{"compound": "trigonal TaW2", "space_group": "P-3m1, No. 164", "system": "cell parameters taken from W2Mo", "method": "r²SCAN", "remark": "without LO-TO splitting", "highest optical phonon frequency at Γ [cm-1]": 206}
{"compound": "hexagonal NbTiS4", "space_group": "P-6m2, No. 187", "method": "GFN1-xTB (tight binding)", "remark": "without LO-TO splitting", "highest optical phonon frequency at Γ [cm-1]": 345}
{"compound": "trigonal Al2CuNi", "space_group": "P3m1, No. 156", "method": "EAM (force field)", "remark": "doubtful: it relaxed to a cell whose proportions differ from the given one's by over 8%; without LO-TO splitting", "highest optical phonon frequency at Γ [cm-1]": 298}
{"compound": "hexagonal Al5Nb", "space_group": "P6322, No. 182", "method": "PET-MAD-S 1.6 (machine-learned potential)", "remark": "without LO-TO splitting", "highest optical phonon frequency at Γ [cm-1]": 360}
{"compound": "lead selenide", "system": "sheet, biaxially strained in plane by +2%", "method": "PW91", "remark": "without LO-TO splitting", "highest optical phonon frequency at Γ [cm-1]": 176}
{"compound": "rhombohedral ordered Mg0.5Hg0.5S", "space_group": "R3m, No. 160", "system": "[11-20] axis strained uniaxially by -2.4%", "method": "DFT-LDA", "remark": "without LO-TO splitting", "highest optical phonon frequency at Γ [cm-1]": 348}
{"compound": "rhombohedral BiSbSTe2", "space_group": "R3m, No. 160", "method": "r2SCAN+rVV10", "remark": "without LO-TO splitting", "highest optical phonon frequency at Γ [cm-1]": 205}
{"compound": "cubic AlAu", "space_group": "Fd-3m, No. 227", "method": "MACE-MPA-0 (machine-learned potential)", "remark": "without LO-TO splitting", "highest optical phonon frequency at Γ [cm-1]": 229}